Computed values

According to HSE06, a neutral H vacancy (site 1 of 4) in ZnN2H4Te in P21 (32-atom cell) has a mean outward relaxation of the nearest neighbours around the defect of 0.166 Å and a greatest distance moved by any host atom of 0.522 Å.
According to r2SCAN, the point defect Va_Ti^× (13-fold site) in Ti6IrGe2 in P-62m (27-atom host supercell) has a mean outward relaxation of the nearest neighbours around the defect of -0.006 Å and a greatest distance moved by any host atom of 0.100 Å.
According to r2SCAN, the point defect Va_Ti^× in HfTi2AlN in Cmcm (30-atom host supercell) has a mean outward relaxation of the nearest neighbours around the defect of 0.103 Å and a greatest distance moved by any host atom of 0.105 Å.
At the r2SCAN level, the point defect Ag_Sc^× in Sc2AgGa in Fm-3m (32-atom host supercell) shows a mean outward relaxation of the nearest neighbours around the defect of -0.012 Å and a greatest distance moved by any host atom of 0.065 Å.